Simulation summary

When Se in place of Si at the interface of SiO2 on Si(110), abrupt model (1.59×10¹⁴ per cm²) is calculated with r²SCAN (remark: another sort of site lies lower; energies inside the oxide are probably several eV too high; an idealized interface; this method failed its lab check), the energy relative to the main interface site (in place of Si, in the interior of Si) is 1.19 eV, the energy relative to the main interface site (in place of Si, in the fifth atomic layer of Si) is 1.24 eV, the energy relative to the main interface site (in place of Si, in the third atomic layer of Si) is 1.11 eV, the energy relative to the main interface site (in place of Si, in the second atomic layer of Si) is 1.08 eV, the energy relative to the main interface site (in place of Si, in the first atomic layer of Si) is 0.00 eV and the energy relative to the main interface site (in place of O, in the interface) is -1.39 eV.
When interfacial Te occupying the As site at the Pt(001)/GaAs(001) contact (1.56×10¹⁴ per cm²) is calculated with r²SCAN (remark: a lone dopant may differ; an idealized interface; this method failed its lab check on Si and Ge), the energy relative to the main interface site (in place of As, in the interior of GaAs) is 1.25 eV, the energy relative to the main interface site (in place of As, in the eighth atomic layer of GaAs) is 0.89 eV, the energy relative to the main interface site (in place of As, in the fourth atomic layer of GaAs) is 0.35 eV and the energy relative to the main interface site (in place of As, in the second atomic layer of GaAs) is 0.00 eV.
When Ti(0001)/4H-SiC(0001) contact with Y substituted for Ti at the interface (3.05×10¹⁴ per cm²) is calculated with r²SCAN (remark: the contact is strongly strained; an idealized interface; this method failed its lab check on Si and Ge), the energy relative to the main interface site (in place of Ti, in the first atomic layer of Ti) is 0.01 eV, the energy relative to the main interface site (in place of Ti, in the second atomic layer of Ti) is 0.00 eV and the energy relative to the main interface site (in place of Ti, in the interior of Ti) is -0.13 eV.
When Ge in place of Si at the interface of NiSi(212) on Si(001) (1.69×10¹⁴ per cm²) is calculated with HSE06 (remark: the contact is strongly strained; an idealized interface; the same calculation in r2SCAN failed its lab check), the energy relative to the main interface site (in place of Si, in the interior of Si) is 0.05 eV, the energy relative to the main interface site (in place of Si, in the third atomic layer of Si) is 0.00 eV, the energy relative to the main interface site (in place of Si, in the second atomic layer of Si) is 0.02 eV and the energy relative to the main interface site (in place of Si, in the interior of NiSi) is 0.39 eV.
When As- or P-site Sb at the In0.5Ga0.5P-on-GaAs(001) interface (1.56×10¹⁴ per cm²) is calculated with r²SCAN, the energy relative to the main interface site (in place of As, in the interior of GaAs) is 0.00 eV, the energy relative to the main interface site (in place of As, in the seventh atomic layer of GaAs) is 0.00 eV, the energy relative to the main interface site (in place of As, in the third atomic layer of GaAs) is 0.00 eV, the energy relative to the main interface site (in place of As, in the first atomic layer of GaAs) is 0.06 eV, the energy relative to the main interface site (in place of P, in the second atomic layer of In0.5Ga0.5P) is 0.12 eV and the energy relative to the main interface site (in place of P, in the interior of In0.5Ga0.5P) is 0.14 eV.
When substitutional P on the Ge site at the PtGe2(100)/Ge(001) interface (1.55×10¹⁴ per cm²) is calculated with r²SCAN (remark: the contact is strongly strained; a lone dopant may differ; an idealized interface; this method failed its lab check), the energy relative to the main interface site (in place of Ge, in the third atomic layer of PtGe2) is 0.12 eV and the energy relative to the main interface site (in place of Ge, in the interior of PtGe2) is 0.22 eV.
When In impurity on the Ga site at the Pd(001)/GaN(0001) interface (1.42×10¹⁴ per cm²) is calculated with HSE06 (remark: an idealized interface; the same calculation in r2SCAN failed its lab check on Si and Ge), the energy relative to the main interface site (in place of Ga, in the interior of GaN) is 0.96 eV, the energy relative to the main interface site (in place of Ga, in the third atomic layer of GaN) is 0.77 eV and the energy relative to the main interface site (in place of Ga, in the first atomic layer of GaN) is 0.00 eV.
When In_Si at the NiSi2(110)/Si(110) interface (1.59×10¹⁴ per cm²) is calculated with HSE06 (remark: an idealized interface; the same calculation in r2SCAN failed its lab check), the energy relative to the main interface site (in place of Si, in the interior of Si) is 1.29 eV, the energy relative to the main interface site (in place of Si, in the third atomic layer of Si) is 0.91 eV, the energy relative to the main interface site (in place of Si, in the first atomic layer of Si) is 0.05 eV, the energy relative to the main interface site (in place of Si, in the first atomic layer of NiSi2) is 0.00 eV and the energy relative to the main interface site (in place of Si, in the interior of NiSi2) is 0.24 eV.
We ran r²SCAN on Sb in place of Si at the interface of CoSi2(001) on Si(001), sevenfold (1.69×10¹⁴ per cm²) (remark: a nearly equal site gives another shift; the contact is strongly strained; an idealized interface; this method failed its lab check) and found that its energy relative to the main interface site (in place of Si, in the interior of Si) is 0.64 eV, its energy relative to the main interface site (in place of Si, in the seventh atomic layer of Si) is 0.48 eV, its energy relative to the main interface site (in place of Si, in the third atomic layer of Si) is 0.06 eV, its energy relative to the main interface site (in place of Si, in the second atomic layer of Si) is 0.23 eV, its energy relative to the main interface site (in place of Si, in the first atomic layer of Si) is 0.40 eV and its energy relative to the main interface site (in place of Si, in the second atomic layer of CoSi2) is 0.00 eV.
When Al- or Ga-site Zn at the Al0.25Ga0.75N-on-GaN(0001) interface (2.85×10¹⁴ per cm²) is calculated with HSE06, the energy relative to the main interface site (in place of Ga, in the interior of GaN) is 0.00 eV, the energy relative to the main interface site (in place of Ga, in the third atomic layer of GaN) is 0.00 eV, the energy relative to the main interface site (in place of Ga, in the first atomic layer of GaN) is 0.00 eV and the energy relative to the main interface site (in place of Al, in the interior of Al0.25Ga0.75N) is 0.05 eV.
When substitutional Sn on the Si site at the Ti5Si3(0001)/Si(111) interface (1.95×10¹⁴ per cm²) is calculated with HSE06 (remark: another sort of site lies lower; the contact is strongly strained; a lone dopant may differ; an idealized interface; the same calculation in r2SCAN failed its lab check), the energy relative to the main interface site (in place of Si, in the interior of Si) is 0.72 eV, the energy relative to the main interface site (in place of Si, in the third atomic layer of Si) is 0.49 eV, the energy relative to the main interface site (in place of Si, in the second atomic layer of Si) is 0.00 eV and the energy relative to the main interface site (in place of Si, in the interior of Ti5Si3) is 1.03 eV.
When Sn in place of Si at the interface of TiSi(111) on Si(001) (1.12×10¹⁴ per cm²) is calculated with r²SCAN (remark: an idealized interface; this method failed its lab check), the energy relative to the main interface site (in place of Si, in the interior of Si) is 0.54 eV, the energy relative to the main interface site (in place of Si, in the seventh atomic layer of Si) is 0.47 eV, the energy relative to the main interface site (in place of Si, in the third atomic layer of Si) is 0.29 eV, the energy relative to the main interface site (in place of Si, in the second atomic layer of Si) is 0.05 eV, the energy relative to the main interface site (in place of Si, in the first atomic layer of Si) is 0.00 eV and the energy relative to the main interface site (in place of Si, in the interior of TiSi) is 1.79 eV.
We ran HSE06 on interfacial Al occupying the Ga site at the Pd(001)/GaAs(001) contact (1.56×10¹⁴ per cm²) (remark: an idealized interface; the same calculation in r2SCAN failed its lab check on Si and Ge) and found that its energy relative to the main interface site (in place of Ga, in the interior of GaAs) is 0.22 eV, its energy relative to the main interface site (in place of Ga, in the third atomic layer of GaAs) is 0.22 eV and its energy relative to the main interface site (in place of Ga, in the first atomic layer of GaAs) is 0.00 eV.
We ran r²SCAN on In in place of Ge or Si at the interface of C49-TiSi2(010) on Si0.5Ge0.5(001) (1.62×10¹⁴ per cm²) (remark: a nearly equal site gives another shift; an idealized interface; this method failed its lab check) and found that its energy relative to the main interface site (in place of Si, in the first atomic layer of C49-TiSi2) is 0.01 eV and its energy relative to the main interface site (in place of Si, in the interior of C49-TiSi2) is 1.34 eV.
When SiO2/Si(110) graded interface with In substituted for Si (1.59×10¹⁴ per cm²) is calculated with r²SCAN (remark: energies inside the insulator are largely the cost of charging the slab; an idealized interface; this method failed its lab check), the energy relative to the main interface site (in place of Si, in the interior of Si) is 0.38 eV, the energy relative to the main interface site (in place of Si, in the fifth atomic layer of Si) is 0.35 eV, the energy relative to the main interface site (in place of Si, in the second atomic layer of Si) is 0.00 eV, the energy relative to the main interface site (in place of Si, in the first atomic layer of Si) is 0.23 eV, the energy relative to the main interface site (in place of Si, in the interior of SiO2) is 5.83 eV and the energy relative to the main interface site (as an interstitial, in the interior of SiO2) is 1.13 eV.
When Ga- or In-site Sc at the In0.25Ga0.75As-on-GaAs(001) interface (1.56×10¹⁴ per cm²) is calculated with r²SCAN, the energy relative to the main interface site (in place of Ga, in the interior of In0.25Ga0.75As) is -0.05 eV.
We ran HSE06 on Br_i at the GaAs/Ge(001) heterointerface (1.55×10¹⁴ per cm²) (remark: another sort of site lies lower) and found that its energy relative to the main interface site (as an interstitial, in the interior of Ge) is 0.05 eV and its energy relative to the main interface site (as an interstitial, in the interface) is 0.00 eV.
We ran HSE06 on H_i at the Ti3SiC2(0001)/4H-SiC(0001) interface (3.05×10¹⁴ per cm²) (remark: a nearly equal site gives another shift; an idealized interface; the same calculation in r2SCAN failed its lab check on Si and Ge) and found that its energy relative to the main interface site (as an interstitial, in the interface) is 0.00 eV and its energy relative to the main interface site (as an interstitial, in the interior of Ti3SiC2) is 0.08 eV.
When GeO2 on Ge(111) with Al incorporated on Ge sites at the interface (1.79×10¹⁴ per cm²) is calculated with HSE06 (remark: a nearly equal site gives another shift; energies inside the insulator are largely the cost of charging the slab; an idealized interface; this method failed its lab check), the energy relative to the main interface site (in place of Ge, in the interior of Ge) is 2.85 eV and the energy relative to the main interface site (in place of Ge, in the interface) is 0.00 eV.
We ran HSE06 on type-A NiSi2(111)/Si(111) contact with Pt dopant on the interfacial Ni site (1.95×10¹⁴ per cm²) (remark: an idealized interface; the same calculation in r2SCAN failed its lab check) and found that its energy relative to the main interface site (in place of Ni, in the second atomic layer of NiSi2) is 0.00 eV and its energy relative to the main interface site (in place of Ni, in the interior of NiSi2) is 0.12 eV.
We ran HSE06 on the Al0.25Ga0.75As/GaAs(001) heterojunction with an interfacial F interstitial (1.56×10¹⁴ per cm²) and found that its energy relative to the main interface site (as an interstitial, in the interior of GaAs) is 0.62 eV, its energy relative to the main interface site (as an interstitial, in the interface) is 0.00 eV and its energy relative to the main interface site (as an interstitial, in the interior of Al0.25Ga0.75As) is 0.03 eV.
When As substituting for Si at the Ag(111)/Si(111) interface (1.95×10¹⁴ per cm²) is calculated with r²SCAN (remark: an idealized interface; this method failed its lab check), the energy relative to the main interface site (in place of Si, in the interior of Si) is 0.96 eV, the energy relative to the main interface site (in place of Si, in the sixth atomic layer of Si) is 0.79 eV, the energy relative to the main interface site (in place of Si, in the third atomic layer of Si) is 0.45 eV, the energy relative to the main interface site (in place of Si, in the second atomic layer of Si) is 0.36 eV, the energy relative to the main interface site (in place of Si, in the first atomic layer of Si) is 0.00 eV and the energy relative to the main interface site (in place of Ag, in the interior of Ag) is 1.05 eV.
We ran r²SCAN on SiO2/Si(001) graded interface with As substituted for Si (1.69×10¹⁴ per cm²) (remark: a nearly equal site gives another shift; energies inside the oxide are probably several eV too high; an idealized interface; this method failed its lab check) and found that its energy relative to the main interface site (in place of O, in the interior of SiO2) is 1.07 eV.
We ran HSE06 on Cl as an interstitial at the interface of C49-TiSi2(010) on Si(001) (1.69×10¹⁴ per cm²) (remark: another sort of site lies lower; the contact is strongly strained; a lone dopant may differ; an idealized interface; the same calculation in r2SCAN failed its lab check) and found that its energy relative to the main interface site (as an interstitial, in the interior of Si) is 3.17 eV, its energy relative to the main interface site (as an interstitial, in the interface) is 0.00 eV, its energy relative to the main interface site (in place of Si, in the first atomic layer of C49-TiSi2) is -0.80 eV and its energy relative to the main interface site (as an interstitial, in the interior of C49-TiSi2) is 6.99 eV.
We ran HSE06 on Al- or Ga-site Be at the AlAs-on-GaAs(001) interface (1.56×10¹⁴ per cm²) and found that its energy relative to the main interface site (in place of Ga, in the interior of GaAs) is -0.06 eV, its energy relative to the main interface site (in place of Ga, in the fourth atomic layer of GaAs) is 0.00 eV, its energy relative to the main interface site (in place of Ga, in the second atomic layer of GaAs) is 0.07 eV and its energy relative to the main interface site (in place of Al, in the interior of AlAs) is 0.34 eV.
When substitutional W on the Ti site at the TiSi(101)/Si(001) interface (1.69×10¹⁴ per cm²) is calculated with r²SCAN (remark: an idealized interface; this method failed its lab check), the energy relative to the main interface site (as an interstitial, in the interior of Si) is 3.73 eV, the energy relative to the main interface site (in place of Ti, in the first atomic layer of TiSi) is 0.38 eV, the energy relative to the main interface site (in place of Ti, in the second atomic layer of TiSi) is 0.00 eV, the energy relative to the main interface site (in place of Ti, in the third atomic layer of TiSi) is 0.26 eV and the energy relative to the main interface site (in place of Ti, in the interior of TiSi) is 0.08 eV.
When C in place of Ge or Si at the interface of NiSi0.5Ge0.5(10-1) on Si0.5Ge0.5(111) (1.88×10¹⁴ per cm²) is calculated with HSE06 (remark: another sort of site lies lower; a nearly equal site gives another shift; this method puts another site lower; an idealized interface; the same calculation in r2SCAN failed its lab check), the energy relative to the main interface site (in place of Ge, in the interior of Si0.5Ge0.5) is 0.34 eV, the energy relative to the main interface site (in place of Si, in the third atomic layer of Si0.5Ge0.5) is 0.10 eV, the energy relative to the main interface site (in place of Ge, in the first atomic layer of Si0.5Ge0.5) is -0.15 eV, the energy relative to the main interface site (as an interstitial, in the interface) is -0.45 eV, the energy relative to the main interface site (in place of Si, in the first atomic layer of NiSi0.5Ge0.5) is 0.00 eV and the energy relative to the main interface site (in place of Si, in the interior of NiSi0.5Ge0.5) is 1.81 eV.
When Sn incorporated on Ge or Si sites at the boundary between the Si0.5Ge0.5 layer and the underlying Si(001) (1.69×10¹⁴ per cm²) is calculated with r²SCAN (remark: the alloy is an ordered stand-in), the energy relative to the main interface site (in place of Si, in the interior of Si) is 0.04 eV, the energy relative to the main interface site (in place of Si, in the sixth atomic layer of Si) is 0.04 eV, the energy relative to the main interface site (in place of Si, in the third atomic layer of Si) is 0.02 eV, the energy relative to the main interface site (in place of Si, in the first atomic layer of Si) is 0.00 eV, the energy relative to the main interface site (in place of Si, in the second atomic layer of Si0.5Ge0.5) is 0.02 eV and the energy relative to the main interface site (in place of Ge, in the second atomic layer of Si0.5Ge0.5) is 0.00 eV.
When B in place of Si at the interface of PtSi(110) on Si(111) (1.3×10¹⁴ per cm²) is calculated with r²SCAN (remark: an idealized interface; this method failed its lab check), the energy relative to the main interface site (in place of Si, in the interior of PtSi) is 1.11 eV.
We ran r²SCAN on Sb_Si at the NiSi2(110)/Si(110) interface (1.59×10¹⁴ per cm²) (remark: a nearly equal site gives another shift; an idealized interface; this method failed its lab check) and found that its energy relative to the main interface site (in place of Si, in the interior of Si) is 0.51 eV, its energy relative to the main interface site (in place of Si, in the fifth atomic layer of Si) is 0.42 eV, its energy relative to the main interface site (in place of Si, in the third atomic layer of Si) is 0.28 eV, its energy relative to the main interface site (in place of Si, in the second atomic layer of Si) is 0.07 eV, its energy relative to the main interface site (in place of Si, in the first atomic layer of Si) is 0.00 eV and its energy relative to the main interface site (in place of Si, in the first atomic layer of NiSi2) is 0.16 eV.
When Ge- or Si-site La at the SiO2-on-Si0.5Ge0.5(001) interface (1.62×10¹⁴ per cm²) is calculated with r²SCAN (remark: energies inside the insulator are largely the cost of charging the slab; a lone dopant may differ; an idealized interface; this method failed its lab check), the energy relative to the main interface site (in place of Si, in the interior of SiO2) is 3.25 eV.
We ran r²SCAN on Mg in place of Ge or Si at the interface of Si0.5Ge0.5 on Si(001) (1.69×10¹⁴ per cm²) (remark: the alloy is an ordered stand-in) and found that its energy relative to the main interface site (in place of Si, in the interior of Si) is 0.49 eV, its energy relative to the main interface site (in place of Si, in the sixth atomic layer of Si) is 0.50 eV, its energy relative to the main interface site (in place of Si, in the third atomic layer of Si) is 0.44 eV, its energy relative to the main interface site (in place of Si, in the first atomic layer of Si) is 0.25 eV, its energy relative to the main interface site (in place of Si, in the first atomic layer of Si0.5Ge0.5) is 0.21 eV and its energy relative to the main interface site (in place of Ge, in the second atomic layer of Si0.5Ge0.5) is 0.09 eV.